DFT results

| Crystal | Symmetry | Case | Method | Remark | Result |
|---|---|---|---|---|---|
| second transition state in the aqueous oxidation of the Si-Ge bond of SiH(OH)2-GeH3 (a cluster model of SiGe) by H2O2 | - | 3 further explicit waters, etchant at 1 mol/L, multistep oxidation; at this point: 2 H transfers | ωB97M-V/SMD//B3LYP-D4 | - | WBI of the Si–Ge bond to the leaving group 0.83; IAO partial charge of the central Si 1.28 e; IAO charge on the leaving Ge 0.11 e |
| (111)[1-10] symmetric tilt grain boundary in θ-CuAl2 | - | - | PBEsol | not checked against measurements; a lower structure may exist; sensitive to the k-points | grain boundary formation energy 0.479 J/m² |
| gaseous Ga(OEt)2⁺ | - | singlet, cation of: diethoxogallium | ωB97X-D3(BJ) | - | ZPVE 3.841 eV |
| tetragonal P42/nmc Hf$_{0.5}$Zr$_{0.5}$O$_2$ with In and Ta substituting 3.12% and 3.12% of the cations, respectively | - | no applied stress, one SQS realization with cell contents Hf$_{15}$Zr$_{15}$InTaO$_{64}$ | HSE06 | not checked against measurements | calculated electronic band gap (counting any defect levels) 5.64 eV |
| wurtzite BeO | #186 | arsenic incorporated on the oxygen sublattice, BTE-RTA, T = 300 K, q = -1, n$_{def}$ = 1e20 cm⁻³, carrier-phonon scattering not included | PBEsol (partly with r2SCAN force constants) + T-matrix and Boltzmann transport | the same calculation in r2SCAN missed its lab check on dopants that give free carriers; the defect's scattering is probably a little low; the change in the bonds probably reaches beyond the atoms calculated | phonon frequency at 50% cumulative lattice thermal conductivity 9.2 THz; phonon MFP at 50% thermal conductivity accumulation 34 nm |
| zinc-blende GeSi | F-43m | W on Ge's site, ordered model, neutral, 2 unpaired electrons, 1e20 defects/cm³ | r2SCAN + T-matrix and Boltzmann transport | this method missed its lab check; leaves out scattering by the defect's spin or reorientation; the real, disordered material conducts heat much less well | average rate of phonon scattering by defects at 0.5 THz 0.042 ns⁻¹; average rate of phonon scattering by defects at 1 THz 0.81 ns⁻¹; average rate of phonon scattering by defects at 1.5 THz 6.7 ns⁻¹; average rate of phonon scattering by defects at 2 THz 92 ns⁻¹; average rate of phonon scattering by defects at 3 THz 100 ns⁻¹; average rate of phonon scattering by defects at 4 THz 63 ns⁻¹ |
| the gas-phase dissociative ionization e⁻ + MoCl(PMe3)2 → Mo(PMe3)2 + Cl⁺ + 2 e⁻ | - | - | PBE0-D3(BJ)//ωB97X-D3(BJ) | not checked against measurements | thermochemical threshold at 0 K 18.10 eV |
| fluorite-type AuGa$_2$ | - | single-crystalline, (111) top surface, in-plane current with I ⟂ [10-1], specularity parameter p = 0 at all surfaces | r2SCAN + a Boltzmann size-effect model | not checked against measurements; its bulk resistivity comes from a calculation that missed its lab check | resistivity at 295 K for a film thickness of 5 nm 22.1 μΩ cm; resistivity at 295 K for a film thickness of 10 nm 16.1 μΩ cm; resistivity at 295 K for a film thickness of 20 nm 13.0 μΩ cm |
| bulk SiGe (F-43m) in which 0.926% of the germanium sites are occupied by aluminum (impurity density 2.2×10²⁰ cm⁻³) | - | chemically ordered alloy, periodic neutral impurities, r2SCAN lattice of the undoped host, spin-orbit coupling neglected | LAK on r2SCAN geometries | not checked against measurements | E$_{VBM}$ − E$_F$ 0.129 eV; conduction band minimum relative to the Fermi level 1.216 eV |
| isolated system of one neutral oxygen atom and one neutral sulfur atom | - | lowest electronic state found, head-on collision, vs. center-of-mass energy | scalar-relativistic r2SCAN | not checked against measurements | apsis of the collision at 1 eV 1.141 angstrom; apsis of the collision at 3 eV 1.110 angstrom; apsis of the collision at 10 eV 1.032 angstrom; apsis of the collision at 30 eV 0.911 angstrom; apsis of the collision at 100 eV 0.735 angstrom; apsis of the collision at 300 eV 0.528 angstrom |
| clean Si(001)-2×1, with one Sn atom just under the site | - | reaction AsH3(g) → AsH2* + H* (dissociative adsorption) at the two atoms of one dimer (bare Si and bare Si), 2.36 nm² cell | r2SCAN+rVV10 | not checked against measurements | E(product) − E(separated reactants) -2.49 eV |
| gas-phase dissociative electron attachment e⁻ + ZrCl2(OMe) → ZrCl(OMe) + Cl⁻ | - | - | B2GP-PLYP-D3(BJ)//ωB97X-D3(BJ) | not checked against measurements; a ground state's spin is unsure | thermochemical threshold at 0 K 1.90 eV |
| adsorbed HBr on clean AlN(10-10) | - | coverage 1.08 per nm², reacted: split into Br (on Al) and H (on N), 1 Br-H bond opened | rev-vdW-DF2//r2SCAN+rVV10 | not checked against measurements; other products may be lower | reactive adsorption energy from the gas (negative if exothermic) -3.25 eV |
| HCl adsorbed on diamond(100)-(2×1) with one H on each dimer atom | - | molecularly adsorbed at 0.99 per nm² | ωB97M-V//r2SCAN+rVV10 | not checked against measurements | energy of adsorption, negative when adsorption is favorable -0.17 eV |
| C substituting for one Ta atom at a depth of 4.0 Å in Al-terminated Al$_3$Ta(110) | - | C does not stay on-site when relaxed | RPBE on rescaled rev-vdW-DF2 geometries | the same calculation in rev-vdW-DF2 missed its lab check on pure metals | substitutional defect formation energy (μ_C from gaseous CH$_4$ minus 2 H$_2$, μ_Ta from bulk solid Ta) 4.72 eV |
| Ru(EtCp)(dmpd) adsorbed on Ru(0001) precovered with 5.0 H per nm² | - | 1.59 nm² cell, dmpd: 2,4-dimethylpentadienyl | rev-vdW-DF2 | the search may have missed a lower arrangement of the layer | q$_{ads}$ (Bader) 0.03 e; ΔΦ (after minus before adsorption) -1.30 eV; maximum harmonic vibrational wavenumber of the adsorbate 3120 cm-1 |
| the gas-phase dissociation NbOF → NbO + F | - | - | PBE0-D3(BJ)//ωB97X-D3(BJ) | not checked against measurements | BDE at 0 K 5.63 eV |
| TS for the homogeneous vapor-phase exchange of ligands that converts MoO$_2$F$_2$ and AlH$_3$ into MoH(O)$_2$F and AlH$_2$F | - | singlet PES, step 2/2 | ωB97X-D3(BJ) | - | unsigned imaginary frequency ν$_i$ 211 cm-1; net charge of the first reactant fragment from Hirshfeld population analysis -0.15 e |
| gas-phase dissociation As(vinyl) → As + C2H3 | - | - | PBE0-D3(BJ)//ωB97X-D3(BJ) | not checked against measurements | BDE at 0 K 2.92 eV |
| fluorite-type PtGa$_2$ | - | relaxed using the r2SCAN functional | r2SCAN + SOC + Boltzmann transport with a constant mean free path | not checked against measurements | three-axis-averaged transverse orbital Δρ/ρ(0) at Bℓ = 100 T nm (ℓ the mean free path) 0.25 %; three-axis-averaged transverse orbital Δρ/ρ(0) at Bℓ = 1000 T nm (ℓ the mean free path) 13 %; longitudinal orbital magnetoresistance Δρ/ρ at Bℓ = 100 T nm, averaged over three axes 0.16 %; longitudinal orbital magnetoresistance Δρ/ρ at Bℓ = 1000 T nm, averaged over three axes 9.0 % |
| Cu(100) (clean surface) | - | ordered monolayer of the thiol C12H10S (R-SH → RS* + ½ H2, R = biphenyl-4-yl), 4.51 molecules per square nanometre, with 2 in the computational cell | BEEF-vdW on rev-vdW-DF2 geometries | not checked against measurements; without the metal adatoms that real thiolates bind | monolayer formation energy per molecule from the uncoated substrate and the vapor (negative values favorable) -1.51 eV |
| amorphous InGaZnO4 of low density (4.75 g/cm³) | - | Zn atom (bonded to 4 O; 3.89 Å from the defect) at interstitial H (charge +1; as a hydroxyl; nearest metals Zn at 2.4 Å, Ga at 2.5 Å, Ga at 2.6 Å, In at 2.8 Å and In at 3.0 Å) | r2SCAN | such values missed their lab check; a learned potential made the glass; includes a lasting rearrangement of the glass | ⁶⁷Zn quadrupolar coupling constant C_Q -26.4 MHz; quadrupolar asymmetry 0.43 |
| tetragonal PbTiO$_3$(001) thin film (space group P4mm) with palladium (001) top and bottom electrodes shorted together | - | 17 cation planes thick, ending in PbO, fcc Pd strained to fit the film, abrupt single-domain model | TASK on r2SCAN+rVV10 geometries | the same calculation in HSE06 missed its lab check | electron SBH at the interface on the tail side of the polarization vector 1.75 eV; Schottky barrier for electrons Φ$_{Bn}$ (P toward the contact) 0.79 eV; E$_F$ − E$_V$ at the interface that the polarisation points away from 0.77 eV; E$_F$ − E$_V$ at the interface that the polarisation points towards 1.73 eV |
| free-standing ZrO$_2$ slab (parent phase: monoclinic P21/c, orientation: (011), cation layers: 8) | - | O → NH substitution, 3 per 38 Å² on each side | r2SCAN+rVV10 | not checked against measurements | surface formation energy (mean of both faces, relative to the crystal and free NH3 and H2O at 0 K) 3.05 J/m²; ΔE vs. bulk m-phase (P21/c) and free NH$_3$ and H$_2$O at 0 K 901.6 meV per cation; substitution energy relative to the clean slab, per O replaced by NH, with NH$_3$ as reactant and H$_2$O as by-product (negative if exothermic) 0.982 eV |
| BH* + * → B* + H* on Ir(111), with * a surface site | - | - | optB88-vdW//rev-vdW-DF2 | the same calculation in rev-vdW-DF2 missed its lab check | forward activation barrier from the adsorbed reactant 0.48 eV |
| reaction Mo(s) + O2(g) → MoO2(s) | - | - | RPBE//rev-vdW-DF2 | not checked against measurements | E$_{elec}$(products) − E$_{elec}$(reactants) -5.19 eV; ΔG$_{rxn}$ (200 °C, each gas at 1 bar) -4.23 eV; ΔG$_{rxn}$ (300 °C, each gas at 1 bar) -4.04 eV; ΔG$_{rxn}$ (400 °C, each gas at 1 bar) -3.86 eV |
| aqueous [HfF(OH)5]²⁻ | - | octahedral, singlet | B3LYP-D4/C-PCM with no outer waters | - | O–H bond length for the most positively charged H 0.967 angstrom; ZPVE 159.3 kJ/mol; Hf coordination number 6 |
| fcc Rh(111) capped by fcc Ir(111) | - | the lowest in energy of 3 small samples, listed from the bottom up, strained by up to 0.6%, close-packed rows parallel, with about 25% of the atoms exchanged at random between the two interfacial planes | r2SCAN | this method missed its lab check; the mixing is imposed, and needn't be stable; it has moments that may be an artifact | work of adhesion between Rh (bottom) and Ir (top), including the demixing energy 4.87 J/m² |
| gas-phase reaction Ga(NEt2)3 → Ga(NEt2)2 + NEt2 | - | - | a collision-limit estimate on PBE0-D3(BJ) | not checked against measurements | log10(k∞,max/s⁻¹) at 200 °C -11.3; log10(k∞,max/s⁻¹) at 300 °C -5.7; log10(k∞,max/s⁻¹) at 400 °C -1.8 |
| substitutional Zn at the Si site 4.9 Å below the Ni/Si-terminated NiSi(111) surface | - | unit cell with b < a < c | rev-vdW-DF2 | this method missed its lab check on pure metals | formation energy of substitutional Zn on the Si site (referenced to the elemental solids) 0.66 eV |
| (La, Nb) co-doped monoclinic ZrO$_2$ (P21/c) with 6.25% La and 6.25% Nb on the cation sites | - | no applied stress, one SQS realization with cell contents Zr$_{28}$La$_2$Nb$_2$O$_{64}$ | r2SCAN+rVV10 | not checked against measurements | average ion-clamped dielectric constant ε$_∞$ 4.98 |
| gaseous BiMe2(NCO) | - | - | PBE0-D3(BJ) | - | total dipole moment 4.57 D; energy of the highest-lying occupied molecular orbital -7.19 eV; calculated E$_{gap}$ (HOMO-LUMO) 5.92 eV; ZPVE 222.2 kJ/mol; S°(298 K) 410 J/(mol K); harmonic frequency of the mode with the highest IR intensity 2311 cm-1 |